Calculated properties

1. Si vacancy with added H near the interface of nitrided SiO2 on 4H-SiC(11-20), 2.2 Å into the 4H-SiC from interface 1: HSE06 hybrid DFT (remark: one site in one model; the defect moves or rebonds away from this site; includes a wider rearrangement of the stack; the passivant doesn't stay bonded at the defect; its depth differs with its charge; not checked against measurements) dissociation energy for release of a free H atom, defect charge q = +1 in both initial and final states 2.26 eV
2. a-HfO<sub>2</sub>-coated a-InGaZnO<sub>4</sub>, O atom (bonded to 1 Zn at 1.91 Å and 2 In at 2.04 to 2.14 Å; 5.2 Å from the defect's centre; 5.3 Å into the amorphous InGaZnO4 from the interface) at a Ga vacancy with added 2 H (charge +2; spin moment 1 μB; 2.3 Å into the amorphous InGaZnO4 from the interface) in a stack: PBEsol ΔSCF on HSE06 geometries (remark: atoms' shifts narrowly missed their lab check; one small model of the interface; includes a wider rearrangement of the stack; atoms move off their sites) O 1s binding energy shift due to initial-state effects, relative to the line averaged over the interior of the amorphous InGaZnO<sub>4</sub> before the defect is introduced -0.41 eV, final-state shift ΔE<sub>FS</sub>(O 1s) vs. the mean line inside a-InGaZnO<sub>4</sub> without the defect -0.11 eV
3. initially bare Rh(100), after adsorbing 20.9 Cl per nm², 1.15 nm² cell: r2SCAN+rVV10 (remark: a rebuilt layer, which a real surface needn't reach; its electronic state is in doubt; r2SCAN+rVV10's magnetism here may be an artefact) average Bader charge before modification on lifted surface Rh bonded to 6 added Cl -0.04 e, mean Bader charge on the modified surface, lifted Rh bonded to 6 added Cl 0.97 e
4. bixbyite In2O3 [Ia-3], F on O's site next to Zn on In's site, charge +1, spin 1/2, on the In site with 6 O at a mean 2.19 Å, about C1 symmetry, nucleus: F with 3 In at 2.18 to 2.35 Å, part of the defect, 3.65 Å from the atom with the most spin: DD-PBE0 on HSE06 geometries a<sub>iso</sub>(¹⁹F) -5.87 MHz, ¹⁹F axial hyperfine parameter (A∥ − a<sub>iso</sub>)/2 -0.34 MHz, Voronoi spin population of the atom -0.002 electrons
5. α-cristobalite SiO2(101) with 4.9 single silanols per nm², C atom (in C10H10Y; bonded to H, 2 C and Y; one of 10 alike) of the adsorbed product of the step O-H* + YCp3 → O-Y(C5H5)2* + CpH, coverage 0.61 per nm²: HSE06 ΔSCF on r2SCAN+rVV10 geometries (remark: its lab check passed, but had no case like this; the product may have lower forms) C 1s binding energy (referenced to the vacuum level of the adsorbate-free surface, calibrated to one measured line) 289.40 eV
6. a-InZnO (In:Zn = 2:1), In atom (bonded to 5 O; 3.76 Å from the defect) at interstitial H (charge -1; as H on metal; nearest metals In at 1.8 Å, In at 1.8 Å, In at 3.2 Å, In at 3.5 Å and In at 3.6 Å): LAK on r2SCAN geometries (remark: such values missed their lab check, which had only other elements; a learned potential made the glass; usually not the lowest form at this charge; includes a lasting rearrangement of the glass) ¹¹⁵In NQCC (C_Q) -118 MHz
7. reaction NiCp2(g) → Ni(s) + 5 C2H2(g): optB88-vdW//rev-vdW-DF2 (remark: this method missed its lab check, putting depositions too far uphill) ΔE<sub>rxn</sub> (electronic) 9.28 eV, reaction free energy ΔG(T = 200 °C, p<sub>i</sub> = 1 bar for each gas) 5.66 eV, reaction free energy ΔG(T = 300 °C, p<sub>i</sub> = 1 bar for each gas) 4.99 eV, reaction free energy ΔG(T = 400 °C, p<sub>i</sub> = 1 bar for each gas) 4.31 eV
8. antiferrodistortive SrTiO<sub>3</sub>, Tc substitutional on Ti, charge +1, spin 1, about C1 symmetry, nucleus: O with 1 Tc at 1.89 Å, 1 Ti at 2.09 Å and 2 Sr at 2.70 to 2.72 Å, 1.89 Å from the atom with the most spin, mean of 2 alike: DD-PBE0 on HSE06 geometries (remark: some of the distortion may be the host's own) ¹⁷O hyperfine coupling (A<sub>xx</sub> + A<sub>yy</sub> + A<sub>zz</sub>)/3 -1.05 MHz, A<sub>dip</sub>(¹⁷O) (A∥ = A<sub>iso</sub> + 2A_dip) -7.75 MHz, oxygen-17 quadrupole coupling constant (QCC) 2.46 MHz, Voronoi spin population of the atom 0.074 electrons